{"compound": "zinc incorporated on the molybdenum sublattice at the [1-10]-axis (112) symmetric tilt grain boundary of C11b-phase MoSi2", "system": "4.89 solute atoms/nm²", "method": "r2SCAN", "remark": "the solute changed the boundary's structure", "closest Zn-Mo approach [Å]": 2.60, "closest Zn-Si approach [Å]": 2.66, "Bader charge on the zinc solute [e]": 0.25, "grain boundary expansion relative to the clean boundary, measured along the boundary normal [Å]": 0.66}